Crystal & Space group & Functional & Remark & Excess enthalpy over a mechanical mixture of P21/m Ag$_{2}$CO$_{3}$ and P21/m Ag$_{2}$SiO$_{3}$ [meV/atom] \\
\hline
Ag4SiCO6 & Pm & GGA-PBEsol & doubtful: the cell and its end members may not have kept one structure & 0.625 \\